Bi2OS2 (P4/nmm), 2D sheet, 1 ML by r²SCAN+D3(BJ) -> VBM depth below vacuum 5.1 eV
wurtzite magnesium selenide(11-20) surface (P63mc), t_film = 8.4 Å by HSE06@PBE -> VBM depth below vacuum 6.9 eV